First-principles data

Q: What does r2SCAN-D4//ωB97X-D3(BJ) give for the electron-induced dipolar dissociation of gaseous C2F3Br into CFBr⁺ and CF2⁻ (parent molecule: bromotrifluoroethylene) (remark: not checked against measurements)?
A: The thermochemical threshold at 0 K is 12.90 eV.

Q: What does PBE0-D3(BJ)//ωB97X-D3(BJ) give for the gas-phase DEA reaction CH4 + e⁻ → CH3⁻ + H (remark: not checked against measurements)?
A: The thermochemical threshold at 0 K is 4.40 eV.

Q: What does B2GP-PLYP-D3(BJ)//ωB97X-D3(BJ) give for the gas-phase dissociative electron attachment e⁻ + Fe(CO)3(SMe2) → Fe(CO)3⁻ + Me2S (remark: not checked against measurements; a ground state's spin is unsure; spin-contaminated)?
A: The thermochemical threshold at 0 K is -0.46 eV.

Task: estimate the PBE0-D3(BJ)//ωB97X-D3(BJ) result for the gas-phase ion-pair formation e⁻ + TaF5(NCMe) → TaF4(NCMe)⁺ + F⁻ + e⁻ (NCMe: acetonitrile) (remark: not checked against measurements).
Answer: thermochemical threshold at 0 K 8.88 eV

Task: estimate the B2GP-PLYP-D3(BJ)//ωB97X-D3(BJ) result for the gas-phase dissociative electron attachment e⁻ + InMe2(OAc) → InMe(OAc)⁻ + CH3 (remark: not checked against measurements).
Answer: thermochemical threshold at 0 K 0.91 eV

Q: What does CCSD(T)//ωB97X-D3(BJ) give for the gas-phase dissociative electron attachment e⁻ + SiMe(NH2)3 → Si(NH2)3⁻ + CH3 (remark: not checked against measurements)?
A: The thermochemical threshold at 0 K is 3.22 eV.

Task: estimate the PBE0-D3(BJ)//ωB97X-D3(BJ) result for the dissociation of an isolated MoO2ClI molecule into MoO2Cl and I⁻ upon capture of a free electron (remark: not checked against measurements).
Answer: thermochemical threshold at 0 K -0.07 eV

Q: What does PBE0-D3(BJ)//ωB97X-D3(BJ) give for the gas-phase dissociative electron attachment e⁻ + MoO2H → Mo(O)H + O⁻ (remark: not checked against measurements)?
A: The thermochemical threshold at 0 K is 4.88 eV.

Task: estimate the ωB97M-V//ωB97X-D3(BJ) result for the gas-phase EI fragmentation pathway PF2Br + e⁻ → PF2 + Br⁺ + 2e⁻ (remark: not checked against measurements).
Answer: thermochemical threshold at 0 K 14.66 eV

Task: estimate the ωB97M-V//ωB97X-D3(BJ) result for the gas-phase ion-pair formation e⁻ + BF2Br → BFBr⁺ + F⁻ + e⁻ (remark: not checked against measurements).
Answer: thermochemical threshold at 0 K 11.47 eV

Task: estimate the ωB97M-V//ωB97X-D3(BJ) result for the gas-phase dissociative ionization e⁻ + Ir(acac)(C4H6) → Ir(acac) + 1,3-C4H6⁺ + 2 e⁻ (acac: acetylacetonato, ligand: butadiene) (remark: not checked against measurements).
Answer: thermochemical threshold at 0 K 12.85 eV

Task: estimate the CCSD(T)//ωB97X-D3(BJ) result for the I⁻ + NO⁺ ion-pair channel of gas-phase NOI under electron impact (remark: not checked against measurements).
Answer: thermochemical threshold at 0 K 6.87 eV

Task: estimate the B2GP-PLYP-D3(BJ)//ωB97X-D3(BJ) result for the ionizing electron–AlCl2(OH2) collision in the gas phase that yields the AlCl2 cation, a neutral H2O fragment and 2 free electrons (remark: not checked against measurements).
Answer: thermochemical threshold at 0 K 8.60 eV

Task: estimate the PBE0-D3(BJ)//ωB97X-D3(BJ) result for the gas-phase dissociative electron attachment e⁻ + PdH(acac) → Pd(acac)⁻ + H (acac: acetylacetonato) (remark: not checked against measurements).
Answer: thermochemical threshold at 0 K 1.46 eV

Q: What does r2SCAN-D4//ωB97X-D3(BJ) give for the ionizing electron–Fe(CO)4(OH2) collision in the gas phase that yields the Fe(CO)3(OH2) cation, a neutral CO fragment and 2 free electrons (remark: not checked against measurements; the double hybrid and the other functionals disagree; a ground state's spin is unsure)?
A: The thermochemical threshold at 0 K is 8.54 eV.

Task: estimate the PBE0-D3(BJ)//ωB97X-D3(BJ) result for the gas-phase DEA reaction LaCl3(OH2) + e⁻ → LaCl2(OH2)⁻ + Cl (remark: not checked against measurements).
Answer: thermochemical threshold at 0 K 4.54 eV

Task: estimate the CCSD(T)//ωB97X-D3(BJ) result for the gas-phase ion-pair formation e⁻ + IrOF → IrF⁺ + O⁻ + e⁻ (remark: not checked against measurements; some of this molecule's thresholds have a large triples correction; includes a large, rough spin-orbit shift).
Answer: thermochemical threshold at 0 K 14.11 eV

Q: What does B2GP-PLYP-D3(BJ)//ωB97X-D3(BJ) give for the gas-phase dissociative electron attachment e⁻ + C2H5I → CH2I⁻ + CH3 (parent molecule: iodoethane) (remark: not checked against measurements)?
A: The thermochemical threshold at 0 K is 2.71 eV.

Task: estimate the CCSD(T)//ωB97X-D3(BJ) result for the gas-phase ion-pair formation e⁻ + TiEt → Ti⁺ + C2H5⁻ + e⁻ (remark: not checked against measurements).
Answer: thermochemical threshold at 0 K 9.07 eV

Task: estimate the CCSD(T)//ωB97X-D3(BJ) result for dissociative electron ionisation of an isolated BCl(NH3) molecule into B(NH3)⁺, atomic chlorine and 2 outgoing electrons (remark: not checked against measurements).
Answer: thermochemical threshold at 0 K 10.68 eV

Q: What does PBE0-D3(BJ)//ωB97X-D3(BJ) give for the gas-phase dissociative electron attachment e⁻ + AlMe2(CH2tBu) → AlMe2⁻ + CH2tBu (remark: not checked against measurements)?
A: The thermochemical threshold at 0 K is 2.44 eV.

Q: What does PBE0-D3(BJ)//ωB97X-D3(BJ) give for the gas-phase dissociative electron attachment e⁻ + GeCl3(OtBu) → GeCl2(OtBu)⁻ + Cl (remark: not checked against measurements)?
A: The thermochemical threshold at 0 K is 0.48 eV.

Q: What does B2GP-PLYP-D3(BJ)//ωB97X-D3(BJ) give for dissociative electron ionisation of an isolated GeOI2 molecule into GeI2⁺, atomic oxygen and 2 outgoing electrons (remark: not checked against measurements)?
A: The thermochemical threshold at 0 K is 12.47 eV.

Task: estimate the PBE0-D3(BJ)//ωB97X-D3(BJ) result for the gas-phase dissociative ionization e⁻ + RuCpH(CO)2 → RuH(CO)2 + Cp⁺ + 2 e⁻ (remark: not checked against measurements).
Answer: thermochemical threshold at 0 K 12.73 eV